Computed values

Tricarbonyl(trimethylenemethane)ruthenium adsorbed on a full inhibitor layer of (3-aminopropyl)triethoxysilane (bound by APTES + H* → SiC7H18NO2* + C2H6O; 0.7 per nm²) on SiOCH model surface of methylated a-SiO2 (2.8 Si-CH3/nm², 1.4 OH/nm²) (A = 1.45 nm² per cell) was studied in rev-vdW-DF2//r2SCAN+rVV10 (remark: not checked against measurements; one patch of a glass that a learned potential made; the slab may have a lower form), where its ΔE_ads for the molecularly adsorbed state (negative = stable) equals -0.60 eV.
Tetrakis(dimethylamido)hafnium adsorbed on a full inhibitor layer of pentanenitrile (bound by BuCN → C5H8N* + ½ H2; 2.5 per nm²), less one molecule per cell, on clean (0001) facet of Ru (A = 1.57 nm² per cell) was studied in r2SCAN+rVV10 (remark: not checked against measurements), where its ΔE_ads for the molecularly adsorbed state (negative = stable) equals -2.06 eV.
H2O adsorbed on a full inhibitor layer of ethanol (bound by EtOH + OH* → C2H5O* + H2O; 5.7 per nm²) on wurtzite CoO(0001) with 5.7 bridging OH per nm² (a model of cobalt's native oxide) (1.40 nm² cell) was studied in r2SCAN+rVV10 (remark: this method missed its lab check on layers' densities and losses; includes a rearrangement of the surface; the reference surface relaxed to a lower form), where its ΔE_ads for the molecularly adsorbed state (negative = stable) equals -0.82 eV.
Bis(cyclopentadienyl)nickel adsorbed on clean (111) facet of Cu (A = 0.88 nm² per cell) was studied in r2SCAN+rVV10, where its ΔE_ads for the molecularly adsorbed state (negative = stable) equals -0.98 eV.